r2SCAN+rVV10 run on Cmc21 WP2(010) on P6/mmm TaB2(0001), fit 3 finished: work of separation per unit area = 3.53 J m-2, minimum distance across the interface d_min = 2.36 Å, interfacial contact potential = 0.0519 eV
r2SCAN+rVV10 with HSE06 band edges run on F-43m ZnSe(110) grown on Fm-3m MgO(100), fit 2 finished: valence band discontinuity ΔEv (positive if higher in ZnSe) = 0.472 eV, conduction band discontinuity ΔEc (positive if higher in ZnSe) = -3.88 eV